{"compound": "bare Co(0001)", "system": "ordered monolayer of the thiol C12H26S (R-SH → RS* + ½ H2, R = dodecyl), 5.44 molecules per nm², 2 per cell", "method": "rev-vdW-DF2", "no. of gauche bonds in tails [per cell]": 0, "average number of bonds between adsorbate and surface, N_b [per molecule]": 3, "mean d(S_mol–Co_surf) [Å]": 2.34}
{"compound": "Fe(s)", "space_group": "Im-3m", "system": "etch reaction Fe(s) + 2 HCl(g) + PMe3(g) → FeCl2(PMe3)(g) + H2(g)", "method": "RPBE//r2SCAN+rVV10", "remark": "only r2SCAN+rVV10 has a lab check's verdict", "energy change of the overall reaction per etched atom [eV]": -0.62}
{"compound": "GaN(0001):OH/H₂O (3:1 over the surface Ga atoms)", "system": "reaction O-H* + Ti(NMe2)4 → O-Ti(NMe2)3* + HNMe2 (first ligand exchange), in-plane supercell area 1.05 nm²", "method": "HSE06-D3(BJ)//r2SCAN+rVV10", "remark": "r2SCAN+rVV10 missed its lab check on barriers; a higher saddle may lie on the way; other bonds change too; the polar slab has an unscreened field; the saddle covers only a later part of the step; the saddle covers only part of the step; the saddle may be that of another motion", "ΔE‡_rev (adsorbed products) [eV]": 0.42}
{"compound": "theta-Al2O3", "space_group": "C2/m", "system": "vacancy of Al next to interstitial H, charge +1, spin 3/2, on the Al site with 4 O at a mean 1.77 Å, about Cs symmetry, nucleus: Al with 4 O at 1.75 to 1.80 Å, 3.38 Å from the atom with the most spin, mean of 2 alike", "method": "DD-PBE0 on HSE06 geometries", "remark": "the isotropic part lacks core polarization", "a_iso(²⁷Al) [MHz]": -5.08, "b(²⁷Al) = (A_∥ − A_iso)/2 [MHz]": 0.26}
{"compound": "the aqueous oxidation of the Si-H bond of SiH-H on an edge of a ten-atom cage cut from silicon and capped with H, as on a (100) face (a cluster model of silicon) by peracetic acid with HF", "system": "3 further explicit waters, etchant at 1 mol/L, its parts already together, one-step oxidation", "method": "r2SCAN-D4/SMD//B3LYP-D4", "remark": "this method missed its lab check", "relative Gibbs energy of the pre-reactive complex (25 °C, separated reactants as zero) [kJ/mol]": 25.5, "free energy of activation relative to isolated reactants at 25 °C for silicon–oxygen and hydrogen–oxygen bond formation with silicon–hydrogen and oxygen–oxygen bond cleavage and transfer of 4 H [kJ/mol]": 81.1, "G_rel of the product complex (25 °C, reference: infinitely separated reactants) [kJ/mol]": -388.5}
{"compound": "GaF₃(011̄2) surface at its five-coordinated site", "system": "reaction GaH2* + F* + SiH4(g) → GaH3* + SiH3F(g) at a top Ga atom (originally bonded to 5 F), 2.01 nm² slab cell", "method": "r2SCAN+rVV10", "remark": "not checked against measurements; a state may be metastable", "ΔE_rxn for the ligand-uptake step [eV]": 0.24}
{"compound": "amorphous In-Ga-Zn-O (In:Ga:Zn = 4:1:1)", "system": "O atom (bonded to 3 In; 1.81 Å from the defect) at interstitial H (charge -1; as a hydroxyl; nearest metals In at 2.5 Å, In at 2.7 Å, In at 2.8 Å, In at 3.2 Å and In at 3.3 Å)", "method": "DFT (r2SCAN)", "remark": "such values missed their lab check; a learned potential made the glass; metals trap two of the electrons, and in HSE06 such forms are almost never as stable as charge +1; includes a lasting rearrangement of the glass", "¹⁷O quadrupole coupling C_Q (eQV_zz/h) [MHz]": 4.16, "EFG asymmetry parameter η": 0.38}
{"compound": "Ge(100)-(2×1):H, one H per surface dimer atom", "system": "reaction Ge-H* + SiH(NMe2)3 → Ge-SiH(NMe2)2* + HNMe2 (ligand exchange on a hydrogen-ended surface), in-plane supercell area 1.28 nm²", "method": "r2SCAN+rVV10", "difference in zero-point energy between the transition state and the adsorbed state [eV]": 0.14, "difference in zero-point energy between the transition state and the separated reactants [eV]": 0.15, "zero-point vibrational contribution to ΔE_ads in the pre-reaction state [eV]": 0.01, "change in zero-point energy from the separated reactants to the separated products [eV]": 0.07}
{"compound": "Al₂Pt", "space_group": "Fm3̄m, #225", "system": "O trapped at a vacancy of Al, O with 3 Al neighbors, one Pt vacates its site to form the antisite Pt_Al", "method": "RPBE on rescaled r2SCAN geometries", "remark": "not checked against measurements; the lowest interstitial has a host atom off its site, which may take a high barrier to reach; in the undisturbed crystal it would dissolve less, bind to vacancies more strongly and perhaps move faster", "E_b of interstitial O to the vacancy (no ZPE, E_b > 0 for attraction) [eV]": 0.32, "trapping energy of interstitial oxygen at the vacancy (positive if trapping is favourable, including r2SCAN zero-point energy) [eV]": 0.32}
{"compound": "surface reaction CHCCCHCHO* + O* ⟶ CHCCCHCO* + OH* on the Ir(100) slab", "method": "harmonic transition-state theory on rev-vdW-DF2", "remark": "this method missed its lab check on barriers", "log10 of the forward reaction rate per site in s⁻¹ at unit coverages and 200 °C": 2.6, "log10 of the forward reaction rate per site in s⁻¹ at unit coverages and 300 °C": 4.4, "log10 of the forward reaction rate per site in s⁻¹ at unit coverages and 400 °C": 5.7}
{"compound": "HF–H₃PO₄ mixed-etchant cleavage of the Si-O bond of Si(OH)F₂-OH in aqueous solution", "system": "explicit solvation by 3 extra waters, 1 molar etchant in preassociated form, associative channel", "method": "B3LYP-D4/C-PCM", "remark": "this method missed its lab check", "ΔG(lower → upper point) at T = 25 °C using the barrier-determining pair from ωB97M-V [kJ/mol]": 28.9}
{"compound": "amorphous In-Ga-Zn-O (In:Ga:Zn = 1:2:1)", "system": "O atom (bonded to 2 In and 2 Ga; 3.53 Å from the defect) at an O vacancy (charge 0; the missing O was bonded to 1 In and 3 Ga; nearest metals Ga at 1.4 Å, In at 2.0 Å, Ga at 2.3 Å, Ga at 2.6 Å and Ga at 3.5 Å)", "method": "LAK on r2SCAN geometries", "remark": "such values missed their lab check; a learned potential made the glass; the sign means little, as η is near 1", "¹⁷O quadrupole coupling C_Q (eQV_zz/h) [MHz]": -1.70}